DFT results

Formula	System	Functional	Remark	Splitting between the two highest valence bands at K [meV]	Atom-averaged electrostatic potential of the upper layer minus that of the lower layer [mV]
a parallel bilayer of WSe2 in AbA BcB stacking	under a vertical pressure of 8 GPa, sites lettered from the bottom, anions in capitals	rev-vdW-DF2 with spin-orbit coupling	not checked against measurements	166	-123.7
AbA BcB-stacked MoSe2 bilayer at 0° twist	ε_xx = ε_yy = -4%, atomic planes listed from the bottom, A/B/C for anions and a/b/c for cations	rev-vdW-DF2 with spin-orbit coupling	not checked against measurements	42	-35.0
0°-aligned H-MoTe2 homobilayer with the top layer's anions over the bottom layer's cations (AbA BcB)	compressed along the stacking direction at 4 GPa, stacking written bottom first, anions in caps	rev-vdW-DF2 with spin-orbit coupling	not checked against measurements	136	-97.5